HSE06 hybrid DFT predicts that ZrIBr [P21/m] has a calculated E_gap of 0.65 eV.